{"compound": "Ge4SiC", "space_group": "P3m1, #156", "system": "-3% isotropic strain within the (0001) plane", "method": "PET-MAD-S 1.6 (machine-learned potential)", "volume [Å³ per atom]": 17.5}
{"compound": "TaCu", "space_group": "Pm-3m", "method": "HSE06", "volume [Å³ per atom]": 15.0}
{"compound": "CoPt2Pd2", "space_group": "I4/mmm", "method": "LDA", "density of electronic states g(E) within roughly 0.2 eV on either side of the Fermi level [states/eV per atom]": 1.302, "DOS spin polarization near E_F [%]": -15.33, "largest atomic spin magnetic moment [μ_B]": 1.990}
{"compound": "C8H5ClN4", "space_group": "P-1, #2", "system": "+1% isotropic strain within the (001) plane", "method": "rVV10", "calculated band gap [eV]": 2.56}
{"compound": "AlAuZr", "space_group": "Imma, #74", "system": "keeping the ZrCuAl lattice", "method": "PBEsol", "density of electronic states g(E) within roughly 0.2 eV on either side of the Fermi level [states/eV per atom]": 0.881}
{"compound": "C5H11NO2", "space_group": "P21/c, #14", "system": "at 6 gigapascals", "method": "optB88-vdW", "remark": "doubtful", "effective mass of electrons [m_0]": 4.17}
{"compound": "Ba2IrRhNb2F2", "space_group": "P-4m2", "method": "r2SCAN", "volume [Å³ per atom]": 25.1}
{"compound": "SnSr3F2", "space_group": "Cmcm, #63", "system": "at 1 gigapascals", "method": "rVV10", "calculated band gap [eV]": 0.85}
{"compound": "C4H6N2O4", "space_group": "P-1, #2", "system": "at 2 gigapascals", "method": "LDA", "calculated band gap [eV]": 2.93}
{"compound": "Ni3NbGe2", "space_group": "P63/mmc, #194", "method": "MACE-MPA-0 (machine-learned potential)", "ΔH_f [eV atom⁻¹]": -0.36}
{"compound": "NaLi2CrO4", "space_group": "I-42m", "method": "MACE-MPA-0 (machine-learned potential)", "elastic modulus C44 [GPa]": 35.94, "Voigt-Reuss-Hill Poisson ratio ν_VRH": 0.319, "aggregate compressional wave velocity V_P [km/s]": 5.385, "transverse elastic wave velocity in the polycrystal [km/s]": 2.777, "θ_D^el [K]": 406.1}
{"compound": "VNb3C3", "space_group": "R3m, #160", "method": "PBEsol", "ΔH_f [eV atom⁻¹]": -0.60}